Computed values

The mean spectrum of 8 random O atoms in Ga$_2$O$_3$ in the amorphous phase (defect-free, quenched sample 8, 1 eV broadening, energy scale calibrated to ZnO's measured peak) was studied in r²SCAN with a full core hole (remark: such values missed their lab check; a learned potential made the glass), where its photon energy at which the O K-edge absorption cross section first reaches 0.25 Mb equals 532.79 eV, its center of mass of the O K-edge XAS spectrum between 528 and 548 eV equals 538.97 eV, its O K-edge XAS peak position (1st of 2 peaks) equals 534.9 eV and its O K-edge XAS peak position (peak 2 of 2) equals 540.0 eV.
an adatom of Nb on free-standing monolayer 2H-WS2 was studied in dielectric-dependent range-separated hybrid r²SCAN (remark: a charge is only barely stable), where its highest thermodynamically stable charge state equals 2 e and its stable charge state, min. equals -1 e.
Within HSE, In substituting for Bi in alpha-Bi$_2$Se$_3$ is found to have a d$_{min}$(In–Se), q = 0 of 2.72 angstrom and an off-center displacement of In (charge state 0) of 0.09 angstrom.
A C atom (bonded to H and C, and to O of the surface) of intact adsorbed C2H2 on Ir(111), with a quarter layer of O in fcc hollows (2×2) (coverage 0.98 per nm²) was studied in r²SCAN ΔSCF on r²SCAN+rVV10 geometries (remark: not checked against measurements; a bond of the surface opens), where its vacuum-referenced C 1s binding-energy shift ΔE$_b$ (adsorbate-free work function φ added) from C attached to H and C in gaseous C$_2$H$_2$ equals -0.57 eV, its initial-state part of the C 1s shift (relative to C bonded to H and C in gaseous C2H2, after adding the adsorbate-free surface's work function) equals 3.65 eV and its final-state (screening) part of the C 1s shift (relative to C bonded to H and C in gaseous C2H2, after adding the adsorbate-free surface's work function) equals -4.22 eV.
An N atom (bonded to 2 C and Si) of intact adsorbed SiH3(NiPr2) on bare (001) surface of C54-TiSi$_2$ (coverage 0.64 per nm²) was studied in r²SCAN ΔSCF on r²SCAN+rVV10 geometries (remark: its lab check passed, but had no case like this; the thin slab distorts; the surface is metastable, as it has a lower form; a bond of the surface opens), where its BE(N 1s) relative to the Fermi edge with single-line experimental calibration equals 397.99 eV.
Within r²SCAN+rVV10, a single Ni adatom at a close-packed step on the Pt(100) surface (remark: this method missed its lab check on barriers) is found to have an E$_d$ on the upper terrace (hop mechanism) of 0.955 eV, an E$_d$ for hopping along the lower side of the step edge of 0.656 eV, an activation energy for hopping down over the step edge, starting at the upper edge of 1.038 eV, an ESB for a descending hop (descent transition state relative to terrace transition state) of 0.173 eV, an E$_{ex}$ for descent of the step (from the upper edge) of 0.881 eV and an excess energy of the exchange-descent transition state over the terrace-diffusion transition state of 0.016 eV.
One impact of a neutral 25 eV Ar atom on clean TiN(100) surface (incident along the normal, on a line that passes 1.08 Å from N at the top and 1.12 Å from Ti 0.2 Å below the top, slab at 0 K, at the moment of the greatest force on the projectile) was studied in r²SCAN+rVV10 on r²SCAN geometries (remark: not checked against measurements; one trajectory, not a mean), where its potential energy change ΔE$_{pot}$ from the resting slab and far-off projectile equals 13.61 eV.
N diffusion along the Σ5 (210)[001] symmetric tilt grain boundary in fcc Cu was studied in RPBE (remark: the same calculation in r2SCAN missed its lab check), where its E$_{segr}$ vs the solute in its ground-state site in bulk Cu (<0 = bound) equals -0.62 eV.
Within HSE, N on O's site next to interstitial H in cubic Y2O3 in Ia-3 (charge -1, spin 1/2, about C1 symmetry, nucleus: Y with 5 O at 2.24 to 2.39 Å, 1 N at 2.43 Å and 1 H at 2.53 Å, with the most spin) (remark: hardly checked against measurements for such a metal; this charge is never the stable one; the orbital term is left out, and may be large; the isotropic part lacks core polarization) is found to have a ⁸⁹Y Fermi contact coupling a$_{iso}$ of -29.9 MHz and a ⁸⁹Y dipolar hyperfine coupling constant T (A∥ = A$_{iso}$ + 2T) of -3.67 MHz.
Within rev-vdW-DF2, the band of the bend of OH bonded to Si (mixed with the Si-O stretch of OH bonded to Si; one mode per cell) at the reacting site before the step O-MoCl4* + SiH4 → O-MoHCl3* + SiH3Cl (earlier: MoCl5 binds at O-H and loses Cl as HCl) on Q³ α-cristobalite SiO$_2$(101) surface (4.9 SiOH nm⁻²) (1.6 nm² cell) (remark: not checked against measurements) is found to have an absolute IR intensity A per cell (E-field perpendicular to the surface) of 1.8 km/mol.
Within rev-vdW-DF2//r²SCAN+rVV10, the etch step (*N)2(*NH)SiF + HCl(g) → (*N)2SiClF···*NH2 (HCl adding across the Si-N back bond (to *NH)) on amorphous Si3N4 with 4.3 NH2 and 4.3 NH per nm² (at the Si that starts bonded to F at 1.61, N at 1.70, N at 1.78 and N at 1.82 Å, 1.16 nm² cell) (remark: not checked against measurements; its edge-sharing tetrahedra may be unusually reactive; one patch of a glass that a learned potential made; one site of one small amorphous model; other bonds change too; the surface is metastable, as it has a lower form) is found to have an energy change on forming the product from the separated reactants of -2.20 eV.
the surface reaction NiCl$_2$* → NiCl* + Cl* over Si-terminated NiSi$_2$(111) with a preadsorbed Cl density of 8.7 per nm² (1.15 nm² cell) was studied in harmonic transition-state theory on optB88-vdW//rev-vdW-DF2 (remark: the same calculation in rev-vdW-DF2 missed its lab check on clean surfaces' barriers; the surface itself rearranges; the layer rearranges into a higher form than its reference, and a lower one may exist; the saddle has no imaginary mode on a rigid slab), where its log10(k$_{rev}$/s⁻¹) at 300 °C, per site at unit coverages equals 3.8.
Within HISS, a Ga dangling bond (backed by three N) with Ge in place of the Ga near the interface of SiO2 on the polar faces of Al0.25Ga0.75N (0.5 Å into the Al0.25Ga0.75N from interface 1, the metal face, (0001), of Al0.25Ga0.75N against SiO2) (remark: one site in one model; includes a wider rearrangement of the stack; the same calculation in HSE06 missed its lab check) is found to have an ε(+1/0) − E$_{VBM}$, Al$_{0.25}$Ga$_{0.75}$N of 2.47 eV.
Within r²SCAN+rVV10//rev-vdW-DF2, the reaction CH3OH* → CH3O* + H* on Rh(111) precovered with 1.3 hfac per nm² (1.57 nm² cell, hfac: hexafluoroacetylacetonate) (remark: the same calculation in rev-vdW-DF2 missed its lab check on clean surfaces' barriers; the barrier may be too high, as the path starts above the reactants' lowest state; the slab's lower magnetic state isn't used; the clean surface's cell may differ in width) is found to have a ΔE$_a$,app (covered − clean), with gas-phase reference states of -0.02 eV.
SrTiO$_3$ in the cubic Pm-3m structure with 3.7% of the Ti atoms replaced by Sb (6.2×10²⁰ cm⁻³) (periodic array of neutral dopants, at the undoped r2SCAN lattice, no spin-orbit coupling) was studied in r²SCAN (remark: not checked against measurements; forms that distort the whole host were lower), where its E$_F$ relative to the CB edge (undoped host, rigid bands, equal number of added electrons) equals 0.112 eV and its D(E$_F$) for rigid bands of the pure host at matched electron density equals 9.3e+21 per eV per cm³.
*CH$_3$CH$_2$I → *CH$_3$CHI + *H on Ru(0001) predosed with oxygen to 9.8 atoms nm⁻² (1.02 nm² cell) was studied in r²SCAN+rVV10//rev-vdW-DF2 (remark: the same calculation in rev-vdW-DF2 missed its lab check on clean surfaces' barriers; the layer rearranges into a higher form than its reference, and a lower one may exist), where its intrinsic activation energy of the surface step, from the adsorbed reactant equals 1.29 eV and its reverse reaction barrier with respect to separately adsorbed products equals 0.92 eV.
The ligand transfer F* + AlCl(CH3)2 → CH3* + AlFCl(CH3), which hands CH3 to a top Ti atom (originally bonded to 4 O and 2 F) on fluorinated anatase TiO$_2$(101) with an F coverage of 10.3 nm⁻² (1.16 nm² cell) was studied in HSE06-D3(BJ)//r²SCAN+rVV10 (remark: r2SCAN+rVV10 missed its lab check on barriers; a higher saddle may lie on the way; the path was followed in a higher electronic state), where its ΔE$_{TS}$ (relative to the separated reactants) equals -0.25 eV and its reverse activation energy from the adsorbed products equals 0.59 eV.
Cu substituting for Al in Os-Al compound OsAl in Pm$\bar{3}$m (rich limits set by the pure elements or spontaneous vacancies, ignoring other compounds) was studied in PBEsol on r²SCAN geometries (remark: not checked against measurements), where its Cu impurity formation energy in the Os-rich limit, referenced to bulk Cu equals 1.29 eV and its Cu impurity formation energy in the Al-rich limit, referenced to bulk Cu equals 2.00 eV.
Within r²SCAN+rVV10, a tetragonal KNbO$_3$(001) film (space group P4mm) between two short-circuited LaO-terminated LaNiO$_3$(001) electrodes (17 cation planes thick, ending in NbO2, cubic perovskite LaNiO3 strained to fit the film, started as one domain, polarity named as it started, at the interface that the polarization points toward) (remark: not checked against measurements; the film split into two opposed domains, so its polarization and field are only means) is found to have a surface density of contacts between the film's Nb and the electrode's O of 6.3 per nm², a minimum distance between Nb in the film and O in the electrode of 1.99 angstrom, an average Nb–O contact length (Nb in the film, O in the electrode) of 1.99 angstrom, a surface density of contacts between the film's O and the electrode's La of 25.4 per nm², a minimum distance between O in the film and La in the electrode of 2.87 angstrom and an average O–La contact length (O in the film, La in the electrode) of 2.87 angstrom.
Within HSE06 ΔSCF on r²SCAN+rVV10 geometries, a Cl atom (bonded to Si, and to Zr of the surface; Cl-Si 2.15 Å, Cl-surface Zr 2.81 Å) of intact adsorbed SiHCl3 on bare m-ZrO$_2$($\bar{1}$11) surface (coverage 0.75 per nm²) (remark: not checked against measurements; at best metastable, as a reacted form is lower) is found to have a chemical shift ΔE$_b$ of the chlorine 2p3/2 binding energy relative to chlorine bonded to silicon in SiHCl$_3$ vapour of -1.60 eV.
Within HSE06 on r²SCAN geometries, a Ga atom (bonded to 4 O at 1.80 to 1.88 Å) (the lower in coupling of 2 such) in non-crystalline Ga-Zn oxide of metal composition Ga:Zn = 1:1 (defect-free, quenched sample 7) (remark: such values missed their lab check; a learned potential made the glass) is found to have a ⁷¹Ga quadrupolar coupling constant C_Q of -20.2 MHz.
Within HSE06-D3(BJ) on r²SCAN+rVV10 geometries, a CdCl$_2$ layer stacked antiparallel on GaSe and sliding from the AbbA BaC to the AbbA CbA configuration (sites lettered from the bottom, anions in capitals, strained to a common lattice) (remark: not checked against measurements) is found to have a change in the electrostatic potential step (top vacuum minus bottom vacuum) of 22.6 mV and a 2D ferroelectric polarization (half the magnitude of the out-of-plane dipole change per area on switching) of 0.100 pC/m.
Within HSE06-D3(BJ) on r²SCAN+rVV10 geometries, a parallel bilayer of WSi2N4 in AbBcBbA AbBcBbA stacking (under a vertical pressure of 8 GPa, sites lettered from the bottom, anions in capitals) (remark: not checked against measurements; sensitive to the layer spacing, which this method didn't relax) is found to have an energy (enthalpy) relative to AbBcBbA BcCaCcB stacking of 252.23 meV per unit cell.
Within r²SCAN+rVV10 on rescaled rev-vdW-DF2 geometries, O in-diffusion at Co/Si-terminated CoSi$_2$(110) (the most weakly bound atom of an adsorbed layer of 9.9 O atoms/nm² (8 per cell), with the others left on the surface, from its most stable site up to 2.15 Å deep to that 2.15 to 4.3 Å deep) (remark: not checked against measurements; metastable, as a structure with a displaced host atom lies lower) is found to have an overall barrier height excluding zero-point energy of 2.29 eV.
Within r²SCAN, Pd at an Ti site in a-TiSi (mean over sites) (remark: not checked against measurements; a learned potential made the glass; some hops differ from the host atom's; other atoms move most in some hops; sites were chosen for an easy hop of the host's atom) is found to have an activation energy of the vacancy hop relative to that of Ti itself (difference in barriers minus vacancy binding) of -0.56 eV.
Within r²SCAN, Na migration by the interstitial mechanism in IrO2 in P42/mnm is found to have a Bader atomic charge of sodium in the transition-state configuration of 0.82 e, a local magnetic moment on Na in the transition state of 0 Bohr magnetons, a saddle-point relaxation volume of 8.5 Å3, a minimum Na-O distance at the transition state of 2.03 angstrom and a minimum Na-Ir distance at the transition state of 2.49 angstrom.
Within LAK on r²SCAN geometries, an O atom (bonded to 2 In and 2 Zn; 3.31 Å from the defect) at interstitial H (charge -1; as a hydroxyl; nearest metals Zn at 2.4 Å, In at 2.5 Å, Zn at 2.6 Å, In at 2.8 Å and In at 3.1 Å) in non-crystalline In-Zn oxide of metal composition In:Zn = 2:1 (remark: such values missed their lab check; a learned potential made the glass; metals trap two of the electrons, and in HSE06 such forms are almost never as stable as charge +1; includes a lasting rearrangement of the glass) is found to have a nuclear quadrupole coupling constant C_Q of ¹⁷O of 2.09 MHz.
Within PBEsol + Kubo-Greenwood, Al randomly substituted for Zr in Zr-Al compound Zr$_4$Al$_3$ in P6/mmm (6.2 per 100 lattice sites, or 11% of the Zr sites, atoms at rest, averaged over directions) is found to have a ρ$_0$ of 106 μΩ-cm and a residual resistivity per unit defect concentration of 17 μΩ cm per % of sites.
Within optB88-vdW//rev-vdW-DF2, the transfer of one hydrogen atom from BH$_3$* to the surface, leaving BH$_2$*, on Mo(110) initially covered with 2.3 Cp rings/nm² (1.75 nm² cell) (remark: the same calculation in rev-vdW-DF2 missed its lab check on clean surfaces' barriers; the barrier may be too high, as the path starts above the reactants' lowest state) is found to have an intrinsic activation energy of the surface step, from the adsorbed reactant of 0.56 eV and a reverse reaction barrier with respect to separately adsorbed products of 0.58 eV.
Substitutional Pt next to substitutional Zn in diamond cubic Si (charge -1, spin 1/2, about Cs symmetry, nucleus: Si with 4 Si at 2.35 to 2.36 Å, 3.92 Å from the atom with the most spin, mean of 2 alike) was studied in HSE (remark: sensitive to the k-mesh; rough, as it's sensitive to the k-mesh; the isotropic part lacks core polarization), where its eigenvalue of A(²⁹Si) closest to zero equals -20.6 MHz, its middle principal silicon-29 HFC value by magnitude equals -21.6 MHz and its silicon-29 hyperfine interaction along the principal axis of strongest coupling equals -33.3 MHz.
Within PBEsol on r²SCAN geometries, amorphous TiN with one added Ta atom (relaxed from the largest voids, mean over sites) (remark: not checked against measurements; a learned potential made the glass; an estimate, as the glass settled further at some sites) is found to have an E$_{sol}$ (ref. bulk Ta) of -0.34 eV.
Within HSE, C substituting for Al next to C substituting for O in alpha-Al$_2$O$_3$ in R$\bar{3}$c (charge 0, spin 1/2, about C1 symmetry, nucleus: O with 4 Al at 1.83 to 2.00 Å, 2.6 Å from the atom with the most spin) is found to have a PAW-sphere p spin population of the atom of 0.043 electrons.